Computed values

Q: What does rev-vdW-DF2 give for the band of the antisymmetric N-H stretch of NH2 bonded to Si (4 modes per cell) at the reacting site after the step N-H* + HfCl4 → N-HfCl3* + HCl on α-cristobalite SiO₂(101) with a surface NH₂ density of 4.9 nm⁻² (1.6 nm² cell) (remark: one of several forms of this termination; the product may have lower forms)?
A: The average length of the stretching bonds is 1.023 Å.